DFT results

| Formula | System | Method | Remark | Defect transition level (+1/0) above E_V of SnO [eV] |
|---|---|---|---|---|
| O vacancy near the a-Al2O3/SnO(001) interface | layer: amorphous Al2O3, distance from interface 2: 3.8 Å, bonded atoms: 3 Al | HISS | one site in one model; one charge is only metastable; the same calculation in HSE06 missed its lab check | -0.09 |